We ran r2SCAN+rVV10 on the BaMg₂Sb₂(0001)/GaAs(100) interface, lattice match 3 and found that its work of separation is 0.986 J/m², its shortest distance across is 2.55 Å and its interface dipole is -1.07 eV.

When the BaMoO₃(111)/Ba₅Nb₄O₁₅(0001) interface is calculated with r2SCAN+rVV10 (remark: this method failed a lab check: work of separation), the work of separation is 3.22 J/m².